First-principles data

Task: estimate the r2SCAN with HSE06 band edges result for N substituting for Se in ordered CuGa0.5Al0.5SeS (C2) (remark: further charges may be stable).
Answer: zero phonon line (electron capture at charge 0) 1.72 eV, relaxation energy (electron capture at charge 0) 0.13 eV, emission peak if radiative (electron capture at charge 0) 1.59 eV and emission width at 300 K (electron capture at charge 0) 0.19 eV

Task: estimate the r2SCAN with HSE06 band edges result for Sn substituting for In in InNbO4 (indium niobate) (C2/m) (at the defect's most favorable μ limit) (remark: further charges may be stable).
Answer: formation energy with Fermi level at valence band top (charge +1) -3.06 eV